Q: What does optB88-vdW//rev-vdW-DF2 give for CH$_{2}$CO* → CH$_{2}$C* + O* on Ir(111) (remark: the same calculation in rev-vdW-DF2 missed its lab check)?
A: The activation energy (E$_{a}$) relative to the adsorbed reactant state is 1.35 eV and the energy of the activated complex relative to the reactant in the gas phase is -0.40 eV.

Q: What does RPBE//rev-vdW-DF2 give for Ni(111): AlH(acac)* -> AlH* + acac* (acac: acetylacetonate) (remark: only an estimate, as no saddle converged; further bonds break past the saddle)?
A: The activation energy (E$_{a}$) relative to the adsorbed reactant state is 3.20 eV.

Task: estimate the r²SCAN+rVV10//rev-vdW-DF2 result for the reaction CH3CH2CH2C* → CH3CH2CHC* + H* on N/Ti-terminated TiN(100) (remark: the same calculation in rev-vdW-DF2 missed its lab check).
Answer: activation energy (E$_{a}$) relative to the adsorbed reactant state 0.96 eV

Task: estimate the RPBE//rev-vdW-DF2 result for the reaction Al(N(CH3)2)(C2H5)* → Al(N(CH3)2)* + C2H5* on Al/Sc-terminated Al3Sc(111).
Answer: activation energy (E$_{a}$) relative to the adsorbed reactant state 1.24 eV

Q: What does RPBE//rev-vdW-DF2 give for the reaction CH3C* → CH3* + C* on Mo(110)?
A: The activation energy (E$_{a}$) relative to the adsorbed reactant state is 1.69 eV.

Q: What does RPBE//rev-vdW-DF2 give for the reaction Ta(C2H5)Cl4* → TaCl4* + C2H5* on Al-terminated Al3Ta(110)?
A: The activation energy (E$_{a}$) relative to the adsorbed reactant state is 0.52 eV.

Task: estimate the optB88-vdW//rev-vdW-DF2 result for CCHCHCHCCCH$_{2}$CO* → CH$_{2}$CCCHCHCHC* + CO* on Rh(211) (remark: the same calculation in rev-vdW-DF2 missed its lab check).
Answer: activation energy (E$_{a}$) relative to the adsorbed reactant state 0.31 eV

Q: What does rev-vdW-DF2 give for the elementary step cyclo[C(C(C)(CH$_{3}$))CHCHC(C)CHCH]* -> cyclo[C(C(C)(CH$_{3}$))CHCC(C)CHCH]* + H* on the Ru(10$\bar{1}$1) surface (remark: this method missed its lab check)?
A: The activation energy (E$_{a}$) relative to the adsorbed reactant state is 0.73 eV.

Q: What does optB88-vdW//rev-vdW-DF2 give for the reaction Al(C2H5)Cl2* → Al(C2H5)Cl* + Cl* on Al-terminated γ-TiAl(110) (remark: the same calculation in rev-vdW-DF2 missed its lab check)?
A: The activation energy (E$_{a}$) relative to the adsorbed reactant state is 0.21 eV and the energy of the activated complex relative to the reactant in the gas phase is -1.60 eV.

Q: What does optB88-vdW//rev-vdW-DF2 give for the decomposition of surface-bound CH$_{3}$NCNCH$_{2}$ to surface-bound CH$_{3}$NCN and CH$_{2}$ on silicon-terminated CoSi$_{2}$(111) (remark: the same calculation in rev-vdW-DF2 missed its lab check)?
A: The activation energy (E$_{a}$) relative to the adsorbed reactant state is 1.03 eV.

Q: What does optB88-vdW//rev-vdW-DF2 give for scission of Rh(CH$_{2}$CHCH$_{2}$)$_{2}$* into Rh(CH$_{2}$CHCH$_{2}$)(CH$_{2}$CHCH)* and H* on Si-terminated MnP-type RhSi(011) (cell axes ordered b < a < c) (remark: the same calculation in rev-vdW-DF2 missed its lab check)?
A: The activation energy (E$_{a}$) relative to the adsorbed reactant state is 0.85 eV.

Q: What does r²SCAN+rVV10//rev-vdW-DF2 give for OCHC(O)O* → CHC(O)O* + O* on Cu(111) (remark: the same calculation in rev-vdW-DF2 missed its lab check)?
A: The activation energy (E$_{a}$) relative to the adsorbed reactant state is 1.63 eV.

Task: estimate the r²SCAN+rVV10//rev-vdW-DF2 result for the reaction Al(CH3CH(CH2)CH3)2(hfac)* → Al(CH3CH(CH2)CH3)(hfac)* + CH3CH(CH2)CH3* on Al-terminated θ-CuAl2(001) (hfac: hexafluoroacetylacetonate) (remark: the same calculation in rev-vdW-DF2 missed its lab check; further bonds break past the saddle).
Answer: activation energy (E$_{a}$) relative to the adsorbed reactant state 0.52 eV and energy of the activated complex relative to the reactant in the gas phase -2.24 eV

Task: estimate the rev-vdW-DF2 result for acac ligand loss from AlH$_{2}$(acac)* to give AlH$_{2}$* and acac* on NiAl(110) with Al/Ni termination (acac: acetylacetonate) (remark: this method missed its lab check).
Answer: activation energy (E$_{a}$) relative to the adsorbed reactant state 1.41 eV and energy of the activated complex relative to the reactant in the gas phase -0.53 eV

Q: What does rev-vdW-DF2 give for SiFI₂* ⟶ SiI₂* + F* at the Ni-terminated (100) facet of δ-phase Ni₂Si (lattice constants b < a < c) (remark: this method missed its lab check)?
A: The activation energy (E$_{a}$) relative to the adsorbed reactant state is 1.55 eV.

Q: What does r²SCAN+rVV10//rev-vdW-DF2 give for CH$_{3}$NHC* → CH$_{3}$NC* + H* on W(110) (remark: the same calculation in rev-vdW-DF2 missed its lab check)?
A: The activation energy (E$_{a}$) relative to the adsorbed reactant state is 1.14 eV.

Q: What does rev-vdW-DF2 give for the reaction Mo(HCl)(NH2)Cl3* → Mo(NH2)Cl3* + HCl* on Mo/N-terminated β-Mo2N(001) (remark: this method missed its lab check)?
A: The activation energy (E$_{a}$) relative to the adsorbed reactant state is 0.21 eV.

Task: estimate the rev-vdW-DF2 result for CH$_{3}$CHCH$_{2}$(ads) → CH$_{3}$CHCH(ads) + H(ads) on Si-terminated IrSi(011) (axes b < a < c) (remark: this method missed its lab check).
Answer: activation energy (E$_{a}$) relative to the adsorbed reactant state 0.74 eV and energy of the activated complex relative to the reactant in the gas phase -0.42 eV

Q: What does r²SCAN+rVV10//rev-vdW-DF2 give for the reaction CH2CH* → CH2C* + H* on Co/Si-terminated CoSi(100) (remark: the same calculation in rev-vdW-DF2 missed its lab check; the slab's lower magnetic state isn't used)?
A: The activation energy (E$_{a}$) relative to the adsorbed reactant state is 1.20 eV.

Q: What does r²SCAN+rVV10//rev-vdW-DF2 give for MoOCl$_{4}$(ads) → MoOCl$_{3}$(ads) + Cl(ads) on MoSi$_{2}$(112) (tetragonal, Si termination, Mo precoverage 19.4 nm⁻²) (1.24 nm² cell) (remark: the same calculation in rev-vdW-DF2 missed its lab check on clean surfaces' barriers; the surface itself rearranges; the layer rearranges into a lower form than its reference; an adsorbed state may be short-lived; it may split as it lands; the saddle has no imaginary mode on a rigid slab; an earlier saddle may be higher)?
A: The activation energy (E$_{a}$) relative to the adsorbed reactant state is 0.05 eV.

Q: What does rev-vdW-DF2 give for the reaction CH4* → CH3* + H* on Al-terminated Al3Ti(110) (remark: this method missed its lab check)?
A: The activation energy (E$_{a}$) relative to the adsorbed reactant state is 1.67 eV and the energy of the activated complex relative to the reactant in the gas phase is 1.54 eV.

Q: What does RPBE//rev-vdW-DF2 give for the reaction SiHCl2* → SiHCl* + Cl* on Si-terminated C54-TiSi2(111)?
A: The activation energy (E$_{a}$) relative to the adsorbed reactant state is 0.10 eV.

Q: What does RPBE//rev-vdW-DF2 give for AlHCl$_{2}$(ads) → AlHCl(ads) + Cl(ads) on CoAl(110) with mixed Al/Co termination?
A: The activation energy (E$_{a}$) relative to the adsorbed reactant state is 0.19 eV and the energy of the activated complex relative to the reactant in the gas phase is -1.80 eV.

Q: What does optB88-vdW//rev-vdW-DF2 give for dissociation of adsorbed CH$_{3}$CH$_{2}$CH$_{3}$ into CH$_{3}$CH$_{2}$CH$_{2}$* and H* on Si-terminated t-WSi$_{2}$(112) (tetragonal) (remark: the same calculation in rev-vdW-DF2 missed its lab check)?
A: The activation energy (E$_{a}$) relative to the adsorbed reactant state is 1.52 eV and the energy of the activated complex relative to the reactant in the gas phase is 1.12 eV.